r2SCAN+rVV10 predicts that one Kr atom in bond-switching model of amorphous SiO2 at normal density (at the bottleneck of one simulation cell, within a ring of 7 Si and 7 O, centered 2.3 Å from the nearest atom of the unperturbed glass, shortest contact Kr···O 2.68 Å) (remark: the glass is a bond-switching model) has a jump distance of 4.4 angstrom, a maximum net host-atom displacement Δr_max for the jump of 0.5 angstrom, a ΔE‡ for that one hop from the shallower to the deeper site (coarser settings) of 0.71 eV and a single-hop migration barrier from the deeper site (coarser settings) of 0.88 eV.